Simulation summary

Compound  System  Theory  Remark  Result
CH₃CH₂CH₂* → CH₃CH₂CH* + H* on Rh(100)  -  rev-vdW-DF2  not checked against measurements  energy of reaction with all species adsorbed separately -0.34 eV
dissociation of adsorbed SiBr₃CH₃ into adsorbed SiBr₂CH₃ and adsorbed Br on the Si-terminated (021) surface of ZrSi₂ (c < a < b setting)  -  rev-vdW-DF2  not checked against measurements  energy of reaction with all species adsorbed separately -1.71 eV
(001) surface of monoclinic HfO₂, hydroxylated with 7.6 bridging OH per nm²  reaction O-H* + O-Si(SiCl3)Cl2* → (O)2Si(SiCl3)Cl* + HCl (later ligand exchange; following O-H* + Si2Cl6 → O-Si(SiCl3)Cl2* + HCl; the grafted Si is bonded to two O and one OH of the surface; SiCl3 = trichlorosilyl), 1.06 nm² cell  HSE06-D3(BJ)//r2SCAN+rVV10  not checked against measurements  energy of the separated products relative to the initial state 1.81 eV; ΔEr (to separated products, best site found) 0.74 eV
InP(111)A-2×2, otherwise clean  reaction H2(g) + Cl* → H* + HCl(g) (exchange with a surface group; the molecule's H atom bonds to the surface group's Cl atom, and the rest of the molecule stays on the surface) at a surface In atom, a neighbouring P bears H, 1.80 nm² cell  HSE06-D3(BJ)//r2SCAN+rVV10  not checked against measurements  overall reaction energy, from separated reactants to separated products 1.30 eV
OH-terminated α-quartz SiO₂(0001) (geminal silanols, 9.7 OH/nm²)  etch step (*O)SiF3 + H(g) → *OH + SiF3(g) (H• breaking the last Si-O back bond, from the O side; once the site has reacted with 1 HF), 1.44 nm² cell  RPBE//r2SCAN+rVV10  not checked against measurements  energy of the separated products relative to the separated reactants -0.43 eV
otherwise clean Si(111)-(2×2) with adatoms  reaction I* + H* → HI(g) (recombinative desorption) at an adatom and the nearest rest atom (Ge-I and Ge-H), 1.54 nm² cell  HSE06-D3(BJ)//r2SCAN+rVV10  not checked against measurements  E_rxn to fully separated products 2.08 eV
the reaction HCHO* → HCO* + H* on Al/Cu-terminated θ-CuAl2(101)  -  RPBE//rev-vdW-DF2  not checked against measurements; the surface itself rearranges  energy of reaction with all species adsorbed separately 0.73 eV
InGaZnO₄ (amorphous, OH coverage 6.9 nm⁻²)  reaction O-H* + O-TiCl3* → (O)2TiCl2* + HCl (later ligand exchange; following O-H* + TiCl4 → O-TiCl3* + HCl; the grafted Ti is bonded to one O and one OH of the surface), 1.16 nm² cell  rev-vdW-DF2//r2SCAN+rVV10  not checked against measurements; one patch of a glass that a learned potential made  energy of the separated products relative to the initial state 0.69 eV; reaction energy to the adsorbed products, before desorption 0.32 eV; energy cost of releasing the product molecule from the surface into the gas phase 0.37 eV
surface reaction CH₃N(CH)CH₂_ads → CH₃N(CH)CH_ads + H_ads on RuAl(110), Al/Ru termination  -  rev-vdW-DF2  not checked against measurements  energy of reaction with all species adsorbed separately -0.35 eV
MoF₆* → MoF₅* + F* on the Mo/Si-terminated (110) surface of tetragonal MoSi₂  -  rev-vdW-DF2  this method puts whole depositions too far uphill  energy of reaction with all species adsorbed separately -1.81 eV
reaction Hf(CH3O)(MeCp)2(NH)* → Hf(CH3O)(MeCp)2N* + H* on Hf/N-terminated HfN(100)  -  r2SCAN+rVV10//rev-vdW-DF2  this method puts whole depositions too far uphill  energy of reaction with all species adsorbed separately -0.36 eV
the reaction SiH3N(C(CH3)(NCH(CH3)2))(CH(CH3)2)* → iPr-amd* + SiH3* on Co/Si-terminated CoSi2(110)  iPr-amd: N,N'-diisopropylacetamidinate  RPBE//rev-vdW-DF2  not checked against measurements; a lower, chelated state may have been missed  energy of reaction with all species adsorbed separately -2.00 eV